At the LDA level, CaMgGe (P4/nmm) shows a computed energy band gap of 0.0 eV.
At the mBEEF level, the (0001) surface of MgCu2Zn4 (R-3m) (18.5 Å film) (remark: doubtful: it includes the strain energy of another functional's geometry) shows a surface energy σ of 1.0 J/m^2.